Calculated properties

Compound	Symmetry	Case	Functional	Remark	Result
ordered PbZr0.5Ti0.5O3	No. 160	interstitial Mo (Mo_i)	DD-RSH-CAM	this charge state isn't settled	nearest-neighbor Mo-O distance (charge state +6) 1.82 Å; nearest-neighbor Mo-O distance (charge state +4) 1.94 Å; nearest-neighbor Mo-O distance (charge state +3) 2.04 Å; nearest-neighbor Mo-O distance (charge state +2) 2.07 Å; nearest-neighbor Mo-O distance (charge state +1) 2.11 Å; nearest-neighbor Mo-O distance (charge state 0) 2.13 Å
MgAl2O4 spinel	Fd-3m	Mo on Al's site	DD-RSH-CAM	-	nearest-neighbor Mo-O distance (charge state 0) 2.08 Å; off-center displacement of Mo (charge state 0) 0.00 Å; nearest-neighbor Mo-O distance (charge state -1) 2.11 Å; off-center displacement of Mo (charge state -1) 0.00 Å; nearest-neighbor Mo-O distance (charge state -2) 2.20 Å; off-center displacement of Mo (charge state -2) 0.14 Å